Calculated properties

S2TeZn3 (P6_3mc, no. 186), (10-10) surface plane, 6.8 Å film by r2SCAN+D3(BJ)+SOC (remark: doubtful: it includes the strain energy of another functional's geometry) -> E_surf 0.7 J m⁻²
BGeNaO4 (I-4, no. 82), (100) surface plane, 7.2 Å film by SevenNet-0 (machine-learned potential) -> E_surf 0.8 J m⁻²
CrFeSb4 (P2/m), (110) surface, 11.1 Å film by PET-OMat-S (machine-learned potential) -> E_surf 0.7 J m⁻²
ClHNiO (R3m, no. 160), (010) surface plane, 6.5 Å film by GGA-PBEsol -> E_surf 0.4 J m⁻²
AlCo3Nb2 (P6_3/mmc, no. 194), (10-10) surface plane, 8.4 Å film by r²SCAN -> E_surf 2.9 J m⁻²
half-Heusler PtSbYb, (110) surface plane, 6.9 Å film by PET-OMat-S (machine-learned potential) -> E_surf 1.1 J m⁻²
HfGeO4 (I41/amd), (110) surface, 11.8 Å film by r²SCAN -> E_surf 1.4 J m⁻²
AuScY2 (Imm2, no. 44), (100) surface plane, 10.7 Å film by r²SCAN -> E_surf 1.3 J m⁻²
Cu4Pd4Pt (I4/mmm, no. 139), (001) surface plane, 3.7 Å film by HSE (remark: doubtful: it includes the strain energy of another functional's geometry) -> E_surf 1.5 J m⁻²
As2Ga3InP2 (Cm, no. 8), (010) surface plane, 6.0 Å film by PET-OMAD-S (machine-learned potential) -> E_surf 0.7 J m⁻²
Cd2MgSTe2 (P3m1, no. 156), (11-20) surface plane, 11.0 Å film by r²SCAN -> E_surf 0.3 J m⁻²
AgAlO2 (Pna2_1, no. 33), (100) surface plane, 13.4 Å film by DFT-LDA (remark: doubtful: it includes the strain energy of another functional's geometry) -> E_surf 1.6 J m⁻²
MgTe2 (Pnnm), (010) surface, 14.1 Å film by GGA-PBEsol -> E_surf 0.4 J m⁻²
Au3RbSi (R3m, no. 160), (11-20) surface plane, 10.2 Å film by r²SCAN -> E_surf 0.5 J m⁻²
MgN2Sn (I-42d, no. 122), (110) surface plane, 6.8 Å film by MACE-MPA-0+D3(BJ) (machine-learned potential) -> E_surf 2.0 J m⁻²
MnO4Ti (I-4m2, no. 119), (100) surface plane, 7.4 Å film by r²SCAN -> E_surf 0.9 J m⁻²
CuGe2P3 (Imm2, no. 44), (100) surface plane, 7.6 Å film by DFT-LDA (remark: doubtful: it includes the strain energy of another functional's geometry) -> E_surf 1.1 J m⁻²
ScInN2 (Pmc21), (010) surface, 18.3 Å film by HISS (remark: doubtful: it includes the strain energy of another functional's geometry) -> E_surf 1.5 J m⁻²
O3V2 (C2/m, no. 12), (001) surface plane, 12.9 Å film by CHGNet 0.3.0 (machine-learned potential) -> E_surf 0.6 J m⁻²
BaCa3Ge2 (Pmc21), (110) surface, 4.3 Å film by optPBE-vdW (remark: doubtful: it includes the strain energy of another functional's geometry) -> E_surf 0.7 J m⁻²
La5NiTe2 (Pbam), (010) surface, 6.3 Å film by HSEsol (remark: doubtful: it includes the strain energy of another functional's geometry) -> E_surf 0.8 J m⁻²
MoNb2 (I4/mmm, no. 139), (001) surface plane, 19.4 Å film by GGA-PBEsol -> E_surf 2.8 J m⁻²
AsBaIn (Pnma, no. 62), (001) surface plane, 9.5 Å film by DFT-LDA (remark: doubtful: it includes the strain energy of another functional's geometry) -> E_surf 0.6 J m⁻²
O2Sn (Fd-3m, no. 227), (001) surface plane, 9.0 Å film by SevenNet-l3i5 (machine-learned potential) -> E_surf 0.8 J m⁻²
MgPt2Ni (I4/mmm), (100) surface, 7.8 Å film by SevenNet-l3i5 (machine-learned potential) -> E_surf 1.7 J m⁻²
CrZnZr2 (P4/mmm, no. 123), (110) surface plane, 11.5 Å film by r²SCAN (remark: doubtful: the reference from which the result counts may be unsound) -> E_surf 1.3 J m⁻²
NiCuAl4 (P-3m1), (10-10) surface, 9.8 Å film by r²SCAN -> E_surf 1.2 J m⁻²
F6Mn2Sr (P-31m, no. 162), (10-11) surface plane, 7.0 Å film by r²SCAN -> E_surf 0.5 J m⁻²
Au2CuSc3Zn3 (P-62m, no. 189), (10-10) surface plane, 18.2 Å film by r2SCAN+SOC (remark: doubtful: it includes the strain energy of another functional's geometry) -> E_surf 1.6 J m⁻²
BaGe2Pd (R-3m, no. 166), (11-20) surface plane, 6.4 Å film by HSE03+SOC (remark: doubtful: it includes the strain energy of another functional's geometry) -> E_surf 0.7 J m⁻²
Ca2InPt2 (C2/c, no. 15), (100) surface plane, 14.5 Å film by GGA-PBEsol -> E_surf 1.1 J m⁻²
In5GaSb6 (C2), (100) surface, 13.7 Å film by HISS+SOC (remark: doubtful: it includes the strain energy of another functional's geometry) -> E_surf 0.5 J m⁻²